Calculated properties

- Al at the Σ7 symmetric tilt GB with (321) boundary plane and [-111] rotation axis in fcc Ir, substitutional at the most compressed Ir site, one solute per 0.83 nm²: r2SCAN (remark: this method missed its lab check) E_seg vs. substitutional solute in bulk Ir (E_seg < 0: segregation favored) 0.16 eV